DFT results

[HSE06] aluminum nitride, point defect P_N, charge +1, spin 1/2, about C3v symmetry, nucleus: Al with 4 N at 1.88 to 1.90 Å, 3.63 Å from the atom with the most spin, mean of 6 alike: quadrupole coupling constant C_Q(²⁷Al) = -2.04 MHz, EFG asymmetry parameter η = 0.41, local spin population from Voronoi analysis = -0.001 electrons